Calculated properties

Compound, Symmetry, Case, Theory, Mean outward shift of the defect site's first shell of neighbours [Å], Largest shift of a host atom [Å]
tetragonal CoFeLa2Si2, "P-4m2, No. 115", "Fe_{Si}^0 defect, 24-atom cell", DFT (PBE), -0.022, 0.039
monoclinic SnMgO2, "Pm, No. 6", "v_{Mg}^0 defect (site 2 of 3), 24-atom cell", rev-vdW-DF2, 0.207, 0.888
trigonal ordered Ga0.75Al0.25N, "P3m1, No. 156", "Al_{Ga}^0 defect (site 3 of 3), 32-atom cell", DFT-LDA, -0.039, 0.048
monoclinic ordered Sc0.6In0.4N, "C2/m, No. 12", "v_{N}^0 defect (next to 1 In and 5 Sc), 30-atom cell", DFT (PBE), 0.059, 0.304
tetragonal Nb5CN4, "I4/m, No. 87", "v_{Nb}^0 defect (next to 1 C and 5 N), 30-atom cell", DFT (PBEsol), -0.012, 0.158
hexagonal Mo3TiS8, "P-6m2, No. 187", "Mo_{S}^0 defect (site 2 of 4), 36-atom cell", rev-vdW-DF2, 0.020, 0.252
TaSe2, P63/mmc, "neutral Ta vacancy, 24-atom cell", PBE+D3(BJ), 0.030, 0.095
trigonal VGaRb4F12, "P-3m1, No. 164", "Va_{F}^0 defect (1-fold site), 36-atom cell", DFT (PBEsol), 0.162, 0.781
hexagonal AuScGe, "P6_3mc, No. 186", "v_{Sc}^0 defect, 36-atom cell", r2SCAN meta-GGA, -0.050, 0.157
orthorhombic Ti3NbO8, "Pmm2, No. 25", "v_{O}^0 defect (site 2 of 6), 24-atom cell", DFT (PBE), -0.121, 0.254
monoclinic Pt3TaS2Se6, "Pm, No. 6", "v_{Pt}^0 defect (next to 2 S and 4 Se), 36-atom cell", PBE+D3(BJ), 0.037, 0.186
monoclinic ordered Si0.5Ge0.5, "C2/m, No. 12", "Ge_{Si}^0 defect (site 1 of 3), 36-atom cell", DFT (PBE), 0.043, 0.046
rhombohedral Bi2MnSe2Te2, "R-3m, No. 166", "Mn_{Te}^0 defect, 28-atom cell", PBE+D3(BJ), -0.354, 0.358
rhombohedral diantimony tritelluride, -, "Te_{Sb}^0 defect, 35-atom cell", r2SCAN+D3(BJ), 0.023, 0.030
ZnTlGaO4, R3m, "neutral Tl vacancy, 28-atom cell", DFT (PBEsol), 0.164, 0.214
monoclinic AlGa2AsSb2, "Cm, No. 8", "v_{Ga}^0 defect (site 3 of 4), 36-atom cell", DFT (PBE), -0.285, 0.365
TiSi, Cmmm, "neutral Si vacancy, 32-atom cell", DFT (PBEsol), -0.016, 0.059
monoclinic ordered Si0.5Ge0.125Sn0.375, "P2, No. 3", "v_{Ge}^0 defect, 32-atom cell", r2SCAN meta-GGA, -0.289, 0.625
defect chalcopyrite CdAl2S4, I-4, "neutral S vacancy, 35-atom cell", DFT (PBEsol), -0.368, 0.810
monoclinic Al6AgAuHf4, "C2/m, No. 12", "v_{Al}^0 defect (next to 4 Al and 2 Au), 36-atom cell", DFT (PBEsol), -0.130, 0.165
cubic ordered Al0.75In0.25N, "Pm-3m, No. 221", "v_{In}^0 defect, 32-atom cell", DFT-LDA, -0.009, 0.101
marcasite-type ruthenium diarsenide, -, "v_{Ru}^0 defect, 24-atom cell", r2SCAN meta-GGA, -0.061, 0.151
tetragonal ordered Cd0.5Zn0.5Se, "P-4m2, No. 115", "v_{Se}^0 defect, 32-atom cell", DFT (PBEsol), -0.134, 0.733
layered hexagonal aluminium nitride, "P6_3/mmc, No. 194", "v_{N}^0 defect, 32-atom cell", DFT (PBE), -0.014, 0.107
triclinic ordered Cd0.5Zn0.5Te, "P1, No. 1", "v_{Te}^0 defect (site 4 of 4), 32-atom cell", r2SCAN meta-GGA, -0.111, 0.963
RuSbAs, Pmn21, "neutral Sb-on-As antisite, under -1% of biaxial strain in the (010) plane (on the ordered crystal's own axes), 24-atom cell", DFT (PBE), 0.096, 0.138
trigonal MoWSeTe3, "P3m1, No. 156", "v_{Te}^0 defect (site 3 of 3), 24-atom cell", rev-vdW-DF2, -0.196, 0.250
rhombohedral AuPd, "R-3m, No. 166", "Pd_{Au}^0 defect, 32-atom cell", r2SCAN meta-GGA, -0.017, 0.022
trigonal Mg4AsBr3Cl2, "P31m, No. 157", "v_{Mg}^0 defect (next to 2 As and 3 Br), 30-atom cell", r2SCAN meta-GGA, 0.086, 0.228
δ-Ni2Al3, -, "v_{Al}^0 defect (6-fold site), 30-atom cell", DFT (PBE), -0.053, 0.058
orthorhombic Co2BeO3, "Imm2, No. 44", "v_{Co}^0 defect, 30-atom cell", DFT (PBE), 0.109, 0.166
ZrMoS3Te, P3m1, "neutral S vacancy (site 1 of 6), 36-atom cell", PBE+D3(BJ), 0.368, 1.475